Simulation summary

Calculations on a (001) slab of V2Mo5 [C2/m] (film thickness 20.4 Å) with DFT (r2SCAN) yield a D(E) averaged from about 0.2 eV below to about 0.2 eV above EF of 0.604 states/eV per atom.
With rev-vdW-DF2, we obtain for Sn2Se3Te [Cc] a ρ_calc of 6.033 g/cc, an avg. NN distance rNN of 2.779 angstrom, an a-axis length of 12.96 angstrom, a lattice parameter b of 7.911 angstrom, a c of 6.837 angstrom and a conventional unit cell angle β of 109.0 degrees.
With r2SCAN-L, we obtain for selenium on the carbon site (site 5 of 5) in silicon carbide (SiC) [P3m1] (substituted fraction x = 1/20) a substitutional energy of 4.09 eV.
Calculations on magnesium on the silver site in AgInGa5 [P4/mmm] (substituted fraction x = 1/8) with r2SCAN+SOC (remark: doubtful: it includes the strain energy of another functional's geometry) yield a substitutional energy of -0.51 eV.
Calculations on the (010) surface of KGeF2Cl [P21/m] (5.9 Å film) with hybrid DFT (HSE06) yield a valence band maximum below the vacuum level of 6.75 eV.
Calculations on the (110) surface of TiNbVIr [F-43m] (13.1 Å film) with DFT (LDA) yield a WF of 4.64 eV.
Calculations on Pt2SeS2Te [P1] with optB88-vdW yield a D(E) averaged from about 0.4 eV below to about 0.4 eV above EF of 0.257 states/eV per atom.
With DFT-PBEsol, we obtain for a (100) slab of MgSn2Sb2 [Cmc2_1] (film thickness 4.7 Å) a surface energy per unit area of 0.40 J m⁻².
Calculations on a (110) slab of dimagnesium carbide (Mg2C) [Fm-3m] (film thickness 15.3 Å) with hybrid DFT (HSE06) yield a calculated Eg^dir of 1.316 eV.
Calculations on bismuth on the selenium site (site 4 of 4) in MgZn2Se2Te [P3m1] (substituted fraction x = 1/12) with DFT-PBEsol (remark: doubtful) yield a net magnetic moment of the simulation cell (spin only) of 0.246 μB and a largest on-site spin moment of 0.047 μB.
With SevenNet-0 (machine-learned potential), we obtain for In2GaN3 [P-3m1] a cell volume per atom of 12.1 Å³/atom.
Calculations on Fe6BSi2 [P-62m] with DFT-PBEsol yield a calculated band gap Eg of 0.00 eV.
Calculations on a (111) slab of Cs2PoI6 [Fm-3m] (film thickness 6.8 Å) with hybrid DFT (HSE06) yield a surface energy per unit area of 0.04 J m⁻².
With HSEsol, we obtain for a (100) slab of TaFe2Pt [I-4m2] (film thickness 7.4 Å) (remark: doubtful) a WF of 4.58 eV.
With DFT (r2SCAN), we obtain for La2GaAlSi4 [Amm2] a calculated band gap Eg of 0.00 eV.
Calculations on lead on the molybdenum site in MoFe4Pt [F-43m] (substituted fraction x = 1/4) with AM05 (remark: doubtful: it includes the strain energy of another functional's geometry) yield a substitutional energy of 2.30 eV.
Calculations on MgLa2Zn3 [P4/mmm] with DFT (r2SCAN) yield a cell volume per atom of 23.3 Å³/atom.
Calculations on a (10-10) slab of ThNiAl [P-62m] (film thickness 6.0 Å) with hybrid DFT (HSE06) yield a D(E) averaged from about 0.2 eV below to about 0.2 eV above EF of 0.602 states/eV per atom.
Calculations on NbCo4Ni [F-43m] with DFT-PBEsol yield a D(E) averaged from about 0.4 eV below to about 0.4 eV above EF of 1.460 states/eV per atom, a spin polarisation near the Fermi level of -54.45 % and a largest on-site spin moment of 1.008 μB.
With r2SCAN+SOC, we obtain for a (010) slab of V9W [P2_1/m] (film thickness 8.4 Å) a D(E) averaged from about 0.2 eV below to about 0.2 eV above EF of 1.367 states/eV per atom.
Calculations on Ba2Pd4SbS7 [P1] (pair arrangement: intermediate) with hybrid DFT (HSE06) (remark: doubtful: it includes the strain energy of another functional's geometry) yield an energy of the pair relative to the two isolated defects of -0.784 eV.
With DFT-PBEsol, we obtain for a free-standing 2D crystal of NbPtS2Se2 [Pm] (1-layer-thick film) (remark: doubtful: it includes the strain energy of another functional's geometry) a formation energy of -0.57 eV/atom.
Calculations on a neutral palladium vacancy (next to 4 Au, 4 Pd and 4 Sn) in Pd2AuSn [P4/mmm] (pure-element reservoirs, 32-atom supercell) with DFT (r2SCAN) yield an E_form of 0.88 eV.
With hybrid DFT (HSE06), we obtain for mercury on the zinc site in CaCu8Zn4 [C2/m] (substituted fraction x = 1/8) a substitutional energy of 0.52 eV.